Simulation summary

Q: What does r²SCAN on r²SCAN+rVV10 geometries give for a C atom (in C3H7AlO; bonded to 3 H and C; one of 2 alike) of the adsorbed product of the step O-AlMe(OiPr)* + H → O-Al(OiPr)* + CH4 (earlier: AlMe2(OiPr) monomer binds at O-H and loses Me as CH4) on hydroxylated α-cristobalite SiO2(101) (single silanols, 4.9 OH/nm²) (adsorbate coverage of 0.61 per nm²) (remark: the product may have lower forms)?
A: The Bader atomic charge q(C) in the electronic ground state is 0.01 e, the Bader charge of C with the core hole (hole charge included) is -1.08 e and the Bader electrons gained by the adsorbate upon core-hole creation (overestimates the charge transfer) is 0.07.

Q: What does r²SCAN+rVV10 give for the etch step *RuF + *F → RuF2(g) (the Ru is an adatom, and takes F from the terrace) on Ru(0001) bearing 4.0 terrace F per nm² (in-plane supercell area: 1.01 nm2) (remark: not checked against measurements)?
A: The reaction barrier is 0.54 eV and the ETS − E_products(ads) is 0.21 eV.